Crystal  Case  Theory  Remark  Stable charge across the gap of Si0.75Ge0.25 [e]
O dangling bond (backed by one Si) with F in place of the O near the interface of SiO2 on Si0.75Ge0.25(110) strained to Si  5.8 Å into the amorphous SiO2 from interface 1  HSE06  one site in one model; shallow levels aren't counted  0.00
a Si dangling bond (backed by one Ge, one O and one Si) with added CH3 near the interface of HfO2/SiO2 on Si0.75Ge0.25(001) strained to Si  0.6 Å into the Si0.75Ge0.25 from interface 1, the upper (001) face of Si0.75Ge0.25 against SiO2  HISS  one site in one model; shallow levels aren't counted; a lower structure may be missing  0.00